Calculated properties

We ran transition-state theory on r2SCAN+rVV10 (no better than guessing on published processes) on the initial uptake of Mo(CO)6 with no inhibitor on clean NiAl(110) versus amorphous SiO<sub>2</sub> with a surface OH density of 4.1 per nm² (precursor gas at 10 Pa) (remark: this method missed its lab check on sticking probabilities; first steps on ideal surfaces, not a film's selectivity; one patch of a glass that a learned potential made; the slab has a lower form; this approach missed its lab check on selectivity) and found that its decimal log of the ratio of uptake rates on NiAl(110) and on SiO<sub>2</sub> at 150 °C is 9.9 and its decimal log of the ratio of uptake rates on NiAl(110) and on SiO<sub>2</sub> at 250 °C is 7.9. We ran ωB97M-V//r2SCAN+rVV10 on tricarbonyl(trimethylenemethane)ruthenium adsorbed on (0001)-oriented 4H-SiC whose topmost Si atoms each carry one OH (surface cell area 0.98 nm²) (remark: not checked against measurements; on the hexagonally stacked one of this polytype's two terraces) and found that its adsorption energy for molecular (undissociated) adsorption, negative if favourable is -0.53 eV. We ran r2SCAN on HSE06 geometries on the C<sub>N</sub>–V<sub>N</sub> pair in beta-Si<sub>3</sub>N<sub>4</sub> (charge +1, spin 1/2, on the N site with 3 Si at a mean 1.74 Å and the N site with 3 Si at a mean 1.74 Å, about C1 symmetry, nucleus: N with 3 Si at 1.73 to 1.75 Å, 3.09 Å from the atom with the most spin) (remark: this charge is never the stable one; in a test radical the isotropic part was over 25% off the all-electron value) and found that its ¹⁴N isotropic hyperfine coupling constant is 3.57 MHz and its ¹⁴N anisotropic hyperfine constant b (A∥ = a + 2b) is 1.59 MHz. When (In, Ta) co-doped rutile TiO<sub>2</sub> with 2 In and 2 Ta on Ti sites in 8 formula units (lowest arrangement found, stress-free, space group Ima2, the ideal rutile cell's axes a ≤ b) is calculated with DFT (LDA) (remark: not checked against measurements), the lattice parameter a is 4.672 Å, the b-axis lattice constant is 4.672 Å, the c-axis lattice constant is 3.041 Å, the unit-cell volume per formula unit (V/Z) is 33.18 Å^3 and the maximum absolute deviation of the lattice angles α, β, γ from 90° is 1.3 deg. We ran r2SCAN on HSE06 geometries on interstitial H next to interstitial O in hexagonal La2O3 in P-3m1 (charge 0, spin 1/2, about Cs symmetry, nucleus: O with 1 O at 2.02 Å and 4 La at 2.32 to 2.54 Å, with the most spin) (remark: this charge is never the stable one) and found that its C<sub>Q</sub>(¹⁷O) is -7.05 MHz and its N↑ − N↓ in the atom's Voronoi cell is 0.482 electrons. When an O atom (bonded to 3 In and 1 Ga; 3.31 Å from the defect) at interstitial H (charge -1; as H on metal; nearest metals In at 1.8 Å, Ga at 2.1 Å, In at 2.3 Å, Ga at 3.3 Å and In at 3.4 Å) in amorphous In-Ga oxide (In:Ga = 1:1) is calculated with HSE06 on r2SCAN geometries (remark: such values missed their lab check; a learned potential made the glass; usually not the lowest form at this charge), the ¹⁷O C_Q is 4.48 MHz. When the W<sub>Ta</sub> defect in B-Ta<sub>2</sub>O<sub>5</sub> is calculated with DD-RSH-CAM, the ZPL for capture of a valence-band hole (initial charge state 0) is 4.16 eV, the lattice relaxation energy for hole capture by the 0 charge state is 1.09 eV, the mean phonon energy of the q → q + 1 hole-capture transition with q = 0 is 93 meV, the lower limit of the Huang-Rhys parameter for hole capture at q = 0 is 11.7, the classical hole capture barrier (q = 0) is 2.16 eV and the vertical emission energy for radiative hole capture by the 0 state is 3.07 eV. When interstitial O in amorphous In-Ga-Zn-O with an In:Ga:Zn atomic ratio of 2:3:1 (at a site where it rests at charge 0 as a peroxide ion, with O bonded to Ga at 2.11 Å, In at 2.20 Å, In at 2.54 Å, and O bonded to Ga at 2.16 Å, In at 2.17 Å, In at 2.48 Å, Fermi level at the conduction band minimum, against ½O2) is calculated with HSE06 (relaxed in HSE06) (remark: a learned potential made the glass; not checked against measurements, and a related check on crystals missed; one site in one model; includes a lasting rearrangement of the glass; a lower form of another sort isn't counted), the E<sub>f</sub> (q = -1) is 0.15 eV. We ran PBEsol ΔSCF on r2SCAN geometries on the Sb<sub>Si</sub>–V<sub>Si</sub> pair in diamond cubic Si (charge -1, atom: Sb with 6 Si at 2.82 to 2.83 Å, part of the defect) (remark: such values missed their lab check, which had only other elements; the ground state's spin is unsure; one k-point can split like atoms by about 0.3 eV; less sure, as charge may have moved towards the hole) and found that its Sb 3d XPS chemical shift vs. Sb on the Si site (q = +1) is -0.86 eV. When Ge on In's site in ZnInGaO4 in R3m (ordered model, charge +1, no free-carrier scattering, 1e20 defects/cm³, averaged over directions) is calculated with r2SCAN + T-matrix and Boltzmann transport (remark: this method missed its lab check on dopants that give free carriers; the defect's scattering is probably a little low; the real, disordered material conducts heat much less well), the κ<sub>L</sub> (300 K, boundary MFP 20 nm) is 5.35 W/(m·K), the κ<sub>L</sub> (300 K, boundary MFP 100 nm) is 9.45 W/(m·K) and the κ<sub>L</sub> (300 K, boundary MFP 1000 nm) is 16.1 W/(m·K). When an O atom (neighbours Ga at 1.84 Å (which has 4 O), In at 2.03 Å (5 O), Zn at 2.13 Å (5 O); 2.58 Å from the defect) at interstitial H (charge -1; as H on metal; nearest metals Zn at 1.7 Å, In at 1.8 Å, Ga at 2.8 Å, In at 3.2 Å and Zn at 3.2 Å) in a-InGaZnO (In:Ga:Zn = 1:3:2) is calculated with LAK ΔSCF on r2SCAN geometries (remark: not checked against measurements; a learned potential made the glass; the structure isn't a minimum in HSE06; usually not the lowest form at this charge; without the cell's charged background, about 0.2 eV higher per unit of positive charge), the O 1s binding energy relative to the average for oxygen in the defect-free film is -0.33 eV. We ran DFT-HSE06 on the Cl<sub>i</sub> defect in beta-Ga<sub>2</sub>O<sub>3</sub> (remark: a lower state may be missing; this method missed its lab check) and found that its maximum stable charge state, q<sub>max</sub> is 1 e and its minimum stable charge q<sub>min</sub> is -1 e. We ran PBE0-D3(BJ)//ωB97X-D3(BJ) on dissociative electron capture by gaseous TiHCl<sub>3</sub> to give TiHCl<sub>2</sub>⁻ and atomic chlorine (remark: not checked against measurements) and found that its thermodynamic energy threshold E<sub>thr</sub> at 0 K is 2.31 eV. When gaseous RuOF2 (name: difluorooxoruthenium) is calculated with ωB97M-V without VV10//ωB97X-D3(BJ), the μ is 2.05 D. When Sc-site Zr at the (111) superlattice intrinsic stacking fault in ScAl<sub>3</sub> in No. 221 (fault vector 1/3[-1-12]) is calculated with DFT-r2SCAN, the Bader charge of Zr at the site nearest the fault plane is 0.90 e, the distance between zirconium and its closest atom, for Zr on the site nearest the fault plane is 2.892 Å, the Bader charge of Zr far from the fault is 0.85 e, the nearest-neighbor distance of Zr far from the fault is 2.9 Å and the V<sub>rel</sub> (far from the fault) is -0.4 Å^3. When a random O atom in a-InGaZnO (In:Ga:Zn = 5:1:3) (pristine) is calculated with r2SCAN with half a core hole (remark: such values missed their lab check; a learned potential made the glass), the max E<sub>centroid</sub> across 32 sites for O K-edge XAS (528–548 eV, 1 eV broadening, calibrated on the measured ZnO peak) is 539.29 eV, the 1σ(E<sub>centroid</sub>) for O K-edge XAS over 32 sites is 0.29 eV, the O K-edge XAS centroid (528–548 eV, 1 eV broadening, calibrated to the measured ZnO peak), averaged over the 3 sites bonded to 2 In and 1 Ga is 538.76 eV, the spectral center of mass of the oxygen K-edge XAS within 528–548 eV, after 1 eV broadening and alignment to the measured ZnO peak, mean over the 3 oxygen sites whose bonded neighbors are 2 indium, 1 gallium and 1 zinc is 538.65 eV, the O K-edge XAS centroid (528–548 eV, 1 eV broadening, calibrated to the measured ZnO peak), averaged over the 3 sites bonded to 2 In and 1 Zn is 538.40 eV and the O K-edge XAS centroid (528–548 eV, 1 eV broadening, calibrated to the measured ZnO peak), averaged over the 7 sites bonded to 2 In and 2 Zn is 538.63 eV.